Relaxed structures from a DFT study of Sc on Si's site at the Si core of the 90° Shockley partial in SiC (F-43m)

They can include metastable forms and reference structures, such as a clean host or a free molecule. Learned potentials proposed many of the starting structures, and made any amorphous part.

The defect in the dipole's cell (C288ScSi287, charge -1), relaxed in r2SCAN:
576
Lattice="15.0888 -15.1411 0.0158 16.9147 15.1411 -0.0209 0 0 12.3218" pbc="T T T"
Si 17.461 -12.292 0.013
C 12.056 -10.417 0.012
Si 13.838 -9.779 0.011
C 8.443 -7.881 0.02
C 13.825 -7.885 0.008
Si 15.609 -7.256 0.006
C 15.648 -5.366 0.005
C 20.927 -5.384 0.005
Si 22.698 -4.789 0.022
Si 6.6 -4.691 0.02
Si 17.434 -4.737 0.003
C 22.752 -2.903 0.024
C 27.838 -2.918 0.008
C 6.519 -2.803 0.017
C 17.545 -2.848 0
Si 2.843 -2.205 0.004
C 2.605 -0.314 0.031
C 14.314 -0.312 -0.003
Si 0.806 0.318 0.004
Si 6.059 0.345 0.025
C 16.289 2.211 -0.004
C 27.268 2.157 0.007
Si 18.086 2.841 -0.006
Si 29.045 2.83 -0.005
Si 12.835 2.901 -0.002
C 18.157 4.732 0.001
C 23.551 4.681 0.03
C 12.872 4.768 0.004
Si 25.353 5.335 0.007
Si 14.632 5.378 0.003
Si 19.952 5.354 0.006
C 9.338 7.243 -0.005
C 14.634 7.255 0.006
C 19.964 7.25 0.004
Si 11.102 7.852 0.018
Si 16.397 7.885 0
Si 21.755 7.888 0.011
C 11.077 9.715 0.047
C 16.352 9.771 -0.004
C 21.724 9.788 0
Si 12.822 10.354 0.006
Si 18.115 10.405 -0.007
Si 14.463 12.906 -0.017
Si 10.937 0.506 0.133
Si 23.547 2.757 0.066
Si 24.521 -2.325 0.171
C 25.055 -0.501 0.606
Si 8.852 0.536 1.169
C 9.501 -2.753 1.329
C 26.588 -0.494 1.317
C 8.461 2.349 1.448
C 13.052 -12.937 1.548
C 14.739 -10.409 1.55
C 20.034 -10.377 1.531
Si 16.508 -9.776 1.548
C 11.132 -7.888 1.549
C 16.493 -7.888 1.545
C 21.775 -7.884 1.536
Si 12.93 -7.251 1.549
Si 18.263 -7.256 1.544
Si 23.545 -7.296 1.549
C 12.97 -5.351 1.548
C 18.294 -5.373 1.543
Si 20.067 -4.757 1.545
Si 14.772 -4.728 1.546
Si 9.379 -4.634 1.504
C 20.152 -2.872 1.54
C 3.755 -2.829 1.535
C 14.887 -2.836 1.547
Si 16.7 -2.206 1.539
Si 11.332 -2.147 1.514
C 22.175 -0.384 1.49
C 16.946 -0.319 1.525
Si 18.767 0.308 1.498
Si 30.17 0.31 1.513
C 3.262 2.221 1.534
C 13.665 2.227 1.538
C 18.967 2.197 1.528
Si 20.799 2.803 1.534
Si 4.99 2.888 1.517
Si 15.436 2.85 1.539
Si 10.218 2.959 1.522
C 15.5 4.738 1.542
C 20.848 4.706 1.544
C 26.245 4.667 1.541
C 10.226 4.807 1.535
Si 6.698 5.399 1.505
Si 11.995 5.386 1.544
Si 17.276 5.365 1.541
C 17.284 7.254 1.541
Si 13.746 7.874 1.547
Si 19.063 7.883 1.542
C 13.707 9.75 1.549
C 19.019 9.776 1.536
Si 15.455 10.393 1.537
Si 20.797 10.417 1.538
C 15.358 12.279 1.524
Si 17.095 12.926 1.523
C 16.88 14.818 1.52
Si 14.815 -12.298 1.551
Si 11.133 -9.801 1.554
Si 7.545 -7.22 1.564
C 23.54 -5.447 1.558
C 7.542 -5.289 1.557
Si 25.288 -4.839 1.625
Si 21.925 -2.274 1.554
Si 26.961 -2.33 1.556
Si 5.533 -2.186 1.578
C 5.32 -0.279 1.612
C 11.789 -0.286 1.579
Si 3.476 0.331 1.565
Si 13.52 0.332 1.553
Si 26.27 2.73 1.554
Si 22.656 5.329 1.569
C 11.988 7.248 1.556
C 22.665 7.248 1.552
C 25.26 -2.996 1.715
C 24.386 2.107 1.658
Si 23.921 0.232 1.87
C 9.218 -0.088 2.883
Sc 8.44 -2.047 3.022
C 29.274 -0.337 3.012
Si 21.344 0.267 3.019
Si 27.4 0.265 2.965
Si 7.588 2.946 3.004
C 7.581 4.803 3.039
C 15.715 -12.93 3.09
Si 17.467 -12.293 3.093
C 12.052 -10.424 3.09
C 17.397 -10.408 3.087
Si 13.835 -9.782 3.088
Si 19.152 -9.769 3.08
C 8.443 -7.882 3.099
C 13.825 -7.888 3.087
C 19.133 -7.895 3.082
Si 15.608 -7.257 3.085
Si 20.895 -7.278 3.079
Si 10.237 -7.221 3.086
C 15.648 -5.368 3.084
C 20.903 -5.42 3.084
C 10.261 -5.299 3.073
Si 22.668 -4.848 3.092
Si 6.585 -4.656 3.101
Si 12.079 -4.694 3.087
Si 17.432 -4.738 3.082
C 22.676 -3.022 3.09
C 17.54 -2.85 3.08
C 27.842 -2.904 3.103
C 6.351 -2.795 3.107
C 12.17 -2.799 3.094
Si 2.839 -2.21 3.093
Si 14.022 -2.19 3.089
Si 19.328 -2.226 3.077
C 2.614 -0.315 3.09
C 14.312 -0.306 3.11
C 19.552 -0.338 3.056
Si 0.818 0.318 3.072
Si 16.112 0.321 3.085
Si 10.932 0.404 3.085
C 16.294 2.21 3.078
C 21.662 2.155 3.097
C 27.244 2.163 3.066
C 5.837 2.329 3.066
C 11.063 2.288 3.059
Si 18.091 2.836 3.074
Si 29.033 2.819 3.062
Si 12.817 2.878 3.076
C 18.158 4.727 3.079
C 23.548 4.681 3.131
C 12.862 4.754 3.083
Si 19.952 5.348 3.084
Si 25.353 5.334 3.089
Si 9.344 5.4 3.071
Si 14.627 5.37 3.082
C 14.629 7.249 3.086
C 19.961 7.244 3.082
C 9.337 7.254 3.081
Si 11.105 7.847 3.102
Si 16.393 7.881 3.082
Si 21.751 7.885 3.088
C 11.087 9.699 3.13
C 16.348 9.767 3.078
C 21.714 9.778 3.079
Si 12.822 10.357 3.095
Si 18.11 10.4 3.076
C 18 12.289 3.067
Si 14.458 12.915 3.057
Si 6.023 0.464 3.215
Si 23.535 2.759 3.187
Si 24.355 -2.35 3.268
C 23.846 -0.515 3.732
Si 8.16 0.524 4.239
C 22.307 -0.504 4.405
C 26.732 -0.381 4.549
C 8.441 2.338 4.55
C 13.038 -12.94 4.624
Si 14.809 -12.303 4.629
C 14.735 -10.412 4.629
C 20.033 -10.374 4.627
Si 11.151 -9.779 4.631
Si 16.505 -9.779 4.627
C 11.142 -7.875 4.625
C 16.49 -7.891 4.625
C 21.777 -7.883 4.62
Si 18.26 -7.26 4.621
Si 23.545 -7.286 4.637
Si 7.543 -7.224 4.639
Si 12.935 -7.246 4.625
C 12.974 -5.351 4.622
C 18.289 -5.38 4.623
C 23.542 -5.431 4.645
C 7.541 -5.3 4.633
Si 20.061 -4.77 4.622
Si 14.775 -4.729 4.623
Si 9.377 -4.649 4.637
C 20.138 -2.896 4.62
C 14.892 -2.841 4.623
Si 21.907 -2.331 4.611
Si 26.955 -2.273 4.633
Si 5.499 -2.188 4.631
Si 16.701 -2.207 4.62
C 16.949 -0.321 4.621
Si 3.418 0.325 4.647
Si 13.451 0.34 4.65
Si 18.748 0.312 4.603
Si 30.15 0.307 4.572
C 3.256 2.222 4.621
C 13.651 2.226 4.622
C 18.955 2.202 4.618
Si 15.432 2.845 4.618
Si 20.779 2.817 4.622
Si 26.34 2.809 4.639
Si 4.987 2.894 4.616
Si 10.207 2.909 4.592
C 15.497 4.734 4.622
C 20.841 4.715 4.629
C 26.28 4.711 4.624
C 10.218 4.775 4.609
Si 6.7 5.395 4.591
Si 11.987 5.373 4.625
Si 17.275 5.361 4.62
C 11.985 7.238 4.639
C 17.282 7.25 4.622
C 22.661 7.253 4.633
Si 13.745 7.867 4.628
Si 19.061 7.877 4.622
C 13.709 9.741 4.629
C 19.015 9.768 4.618
Si 15.454 10.394 4.618
Si 20.79 10.408 4.618
C 15.357 12.284 4.605
Si 17.096 12.927 4.607
C 16.882 14.821 4.587
Si 25.297 -4.828 4.684
C 25.275 -2.976 4.74
C 3.737 -2.847 4.653
C 9.486 -2.779 4.743
Si 11.292 -2.156 4.66
C 5.158 -0.3 4.681
C 11.607 -0.259 4.694
C 24.559 2.141 4.742
Si 22.649 5.34 4.651
Si 24.988 0.259 4.954
C 7.84 -0.289 5.953
Si 21.517 0.258 6.049
Si 8.341 -2.158 6.107
C 19.641 -0.341 6.103
C 29.356 -0.341 6.128
Si 27.565 0.263 6.083
C 5.879 2.246 6.142
C 21.694 2.155 6.139
Si 7.59 2.934 6.101
C 7.579 4.791 6.128
Si 9.344 5.386 6.147
Si 14.462 12.906 6.146
C 15.709 -12.93 6.171
Si 17.461 -12.292 6.171
C 12.056 -10.417 6.172
C 17.396 -10.403 6.167
Si 13.838 -9.779 6.171
Si 19.151 -9.752 6.16
C 8.443 -7.883 6.18
C 13.825 -7.885 6.168
C 19.138 -7.876 6.162
Si 15.609 -7.257 6.166
Si 20.906 -7.259 6.16
Si 10.245 -7.245 6.171
C 15.648 -5.366 6.165
C 20.927 -5.385 6.166
C 10.279 -5.35 6.163
Si 22.698 -4.789 6.183
Si 6.598 -4.694 6.172
Si 12.092 -4.713 6.165
Si 17.434 -4.737 6.163
C 22.752 -2.903 6.184
C 27.838 -2.918 6.17
C 6.515 -2.807 6.168
C 12.222 -2.82 6.168
C 17.544 -2.848 6.161
Si 2.843 -2.205 6.185
Si 14.043 -2.2 6.167
Si 19.34 -2.224 6.152
C 2.608 -0.313 6.196
C 14.31 -0.314 6.167
Si 0.807 0.318 6.167
Si 6.061 0.344 6.169
Si 16.102 0.32 6.154
C 16.287 2.21 6.16
C 27.268 2.157 6.168
C 11.078 2.35 6.152
Si 18.085 2.84 6.156
Si 23.547 2.757 6.228
Si 29.045 2.829 6.156
Si 12.83 2.898 6.159
C 18.156 4.731 6.163
C 23.551 4.68 6.192
C 12.869 4.765 6.166
Si 25.353 5.334 6.167
Si 14.63 5.376 6.163
Si 19.952 5.353 6.167
C 9.338 7.242 6.158
C 19.963 7.25 6.165
C 14.632 7.254 6.168
Si 11.101 7.851 6.181
Si 16.396 7.885 6.162
Si 21.754 7.887 6.169
C 11.077 9.714 6.209
C 16.352 9.771 6.16
C 21.722 9.786 6.16
Si 12.822 10.354 6.168
Si 18.114 10.405 6.158
C 18.002 12.294 6.158
Si 24.521 -2.325 6.331
Si 10.928 0.5 6.292
C 25.055 -0.501 6.767
Si 8.822 0.5 7.323
C 26.588 -0.494 7.478
C 9.413 -2.738 7.635
C 8.454 2.317 7.623
C 13.053 -12.937 7.709
Si 14.816 -12.298 7.712
C 14.74 -10.409 7.71
C 20.033 -10.374 7.69
Si 11.135 -9.806 7.716
Si 16.508 -9.776 7.708
C 11.135 -7.895 7.713
C 16.493 -7.889 7.705
C 21.775 -7.884 7.698
Si 12.932 -7.255 7.71
Si 18.263 -7.256 7.703
Si 23.544 -7.296 7.71
Si 7.546 -7.228 7.722
C 12.972 -5.355 7.71
C 18.295 -5.374 7.703
C 23.539 -5.447 7.72
C 7.549 -5.299 7.712
Si 20.067 -4.757 7.705
Si 9.373 -4.665 7.673
Si 14.776 -4.731 7.707
C 20.153 -2.872 7.7
C 3.814 -2.815 7.721
C 14.894 -2.839 7.711
Si 21.925 -2.274 7.714
Si 26.96 -2.33 7.717
Si 5.608 -2.151 7.729
Si 11.346 -2.156 7.687
Si 16.704 -2.208 7.701
C 22.175 -0.384 7.651
C 11.764 -0.299 7.75
C 16.948 -0.32 7.688
Si 3.483 0.336 7.724
Si 13.508 0.326 7.719
Si 18.768 0.309 7.66
Si 30.17 0.31 7.674
C 3.263 2.223 7.694
C 13.654 2.22 7.701
C 18.968 2.197 7.69
Si 26.271 2.729 7.715
Si 15.43 2.848 7.701
Si 20.799 2.804 7.695
Si 4.987 2.894 7.675
Si 10.204 2.944 7.683
C 15.497 4.736 7.704
C 20.849 4.708 7.705
C 26.245 4.665 7.702
C 10.22 4.795 7.698
Si 22.656 5.33 7.73
Si 6.697 5.399 7.667
Si 11.989 5.379 7.705
Si 17.276 5.366 7.702
C 11.986 7.242 7.718
C 17.288 7.257 7.703
C 22.667 7.252 7.712
Si 13.744 7.871 7.709
Si 19.069 7.89 7.703
C 13.707 9.748 7.711
C 19.034 9.785 7.699
Si 15.454 10.393 7.7
Si 20.816 10.43 7.699
C 15.357 12.278 7.69
Si 17.094 12.927 7.691
C 16.881 14.819 7.682
Si 25.287 -4.84 7.786
C 5.339 -0.262 7.772
C 24.386 2.106 7.819
C 25.259 -2.996 7.876
Si 23.922 0.232 8.031
C 9.096 -0.274 9.056
Si 27.399 0.265 9.126
C 17.396 -10.407 9.248
Si 13.836 -9.784 9.249
Si 19.152 -9.768 9.241
C 13.827 -7.89 9.248
C 19.132 -7.893 9.242
Si 15.61 -7.26 9.246
Si 20.894 -7.276 9.239
Si 10.241 -7.233 9.248
C 15.651 -5.37 9.245
C 20.903 -5.419 9.245
C 10.262 -5.309 9.235
Si 12.085 -4.705 9.249
Si 17.435 -4.739 9.243
C 17.545 -2.851 9.24
Si 19.331 -2.226 9.238
Si 8.606 -2.106 9.185
C 2.622 -0.31 9.249
C 19.555 -0.338 9.217
C 29.273 -0.337 9.173
Si 0.822 0.319 9.233
Si 16.113 0.321 9.246
Si 21.345 0.267 9.18
C 11.02 2.238 9.219
C 16.293 2.21 9.238
C 27.244 2.163 9.227
C 5.826 2.345 9.228
Si 18.092 2.839 9.234
Si 29.034 2.817 9.223
Si 7.583 2.941 9.172
Si 12.794 2.853 9.236
C 12.848 4.735 9.244
C 18.162 4.734 9.24
C 7.58 4.799 9.201
Si 25.354 5.33 9.25
Si 9.342 5.397 9.233
Si 14.619 5.361 9.243
Si 19.959 5.358 9.244
C 14.627 7.243 9.247
C 9.336 7.251 9.242
C 19.976 7.263 9.243
Si 16.394 7.881 9.243
Si 21.772 7.907 9.248
C 16.353 9.768 9.239
C 21.759 9.828 9.239
Si 18.119 10.405 9.237
C 18.016 12.294 9.228
Si 14.454 12.915 9.219
C 15.716 -12.929 9.251
Si 17.468 -12.292 9.254
C 12.053 -10.427 9.252
C 8.444 -7.884 9.26
Si 22.667 -4.848 9.252
Si 6.653 -4.636 9.258
C 22.676 -3.021 9.25
C 27.839 -2.905 9.264
C 12.176 -2.807 9.257
C 6.641 -2.671 9.257
Si 2.862 -2.202 9.253
Si 14.033 -2.194 9.25
C 14.308 -0.309 9.27
Si 10.87 0.345 9.25
C 21.663 2.155 9.258
Si 23.536 2.759 9.348
C 23.548 4.681 9.291
Si 11.104 7.845 9.263
C 11.086 9.698 9.29
Si 12.82 10.356 9.256
Si 24.355 -2.349 9.428
Si 6.019 0.492 9.379
C 23.846 -0.515 9.893
Si 8.112 0.507 10.42
C 22.308 -0.504 10.566
C 26.732 -0.381 10.71
Si 30.15 0.308 10.732
C 8.443 2.322 10.707
C 16.882 14.822 10.745
C 13.038 -12.941 10.785
Si 14.81 -12.303 10.79
C 14.736 -10.413 10.791
C 20.031 -10.37 10.79
Si 11.152 -9.782 10.792
Si 16.506 -9.779 10.789
C 11.144 -7.88 10.785
C 16.49 -7.892 10.787
C 21.776 -7.881 10.779
Si 18.26 -7.261 10.783
Si 23.545 -7.285 10.797
Si 7.546 -7.228 10.802
Si 12.937 -7.249 10.787
C 12.978 -5.354 10.783
C 18.29 -5.381 10.785
C 23.541 -5.43 10.805
C 7.549 -5.301 10.798
Si 20.061 -4.77 10.783
Si 25.297 -4.828 10.845
Si 9.37 -4.663 10.786
Si 14.779 -4.731 10.784
C 20.139 -2.896 10.782
C 3.798 -2.834 10.787
C 14.901 -2.843 10.781
C 9.406 -2.737 10.76
Si 21.908 -2.331 10.773
Si 26.954 -2.273 10.794
Si 5.574 -2.151 10.798
Si 11.305 -2.156 10.812
Si 16.707 -2.208 10.78
C 5.164 -0.287 10.846
C 11.59 -0.268 10.849
C 16.951 -0.321 10.78
Si 3.42 0.328 10.81
Si 13.446 0.338 10.806
Si 18.749 0.313 10.763
C 3.256 2.224 10.784
C 13.645 2.222 10.779
C 18.956 2.203 10.777
Si 15.429 2.845 10.777
Si 20.78 2.819 10.782
Si 26.34 2.808 10.8
Si 4.984 2.9 10.782
Si 10.2 2.901 10.758
C 15.496 4.734 10.782
C 20.842 4.719 10.789
C 26.281 4.711 10.785
C 10.217 4.769 10.768
Si 22.65 5.343 10.812
Si 6.698 5.399 10.751
Si 11.984 5.369 10.786
Si 17.277 5.363 10.781
C 11.985 7.236 10.798
C 17.287 7.254 10.782
C 22.664 7.259 10.794
Si 13.744 7.865 10.788
Si 19.068 7.885 10.783
C 13.709 9.74 10.789
C 19.03 9.778 10.776
Si 15.454 10.394 10.777
Si 20.811 10.421 10.779
C 15.356 12.284 10.762
Si 17.096 12.928 10.761
C 25.274 -2.976 10.901
C 24.559 2.141 10.903
Si 24.988 0.259 11.115
C 7.84 -0.28 12.137
Si 8.346 -2.145 12.25
Si 21.517 0.258 12.21
Si 27.565 0.263 12.244
C 15.708 -12.93 12.333
C 17.396 -10.403 12.33
Si 19.15 -9.751 12.324
C 19.138 -7.876 12.324
Si 20.906 -7.258 12.321
Si 10.244 -7.241 12.325
C 10.277 -5.342 12.309
Si 12.093 -4.709 12.323
C 12.223 -2.817 12.315
Si 14.045 -2.198 12.319
Si 19.34 -2.224 12.314
C 19.641 -0.341 12.263
C 29.357 -0.341 12.288
Si 16.104 0.321 12.31
C 5.881 2.248 12.306
C 21.694 2.156 12.299
C 11.085 2.356 12.309
Si 7.592 2.94 12.256
C 7.577 4.797 12.282
Si 9.345 5.388 12.306
C 18.003 12.293 12.3
